Calculated properties

1. YScNi2Al4 (space group Amm2, #38): MACE-MPA-0 (machine-learned potential) Hill-averaged shear modulus GH 57.67 GPa, isotropic Young's modulus in the Voigt–Reuss–Hill (VRH) scheme 141.9 GPa, Poisson's ratio νH in the Hill approximation 0.231, polycrystalline longitudinal sound velocity 6.085 km/s, transverse wave speed cT in a polycrystalline solid 3.601 km/s, Debye temperature ΘD from the average sound velocity 464.0 K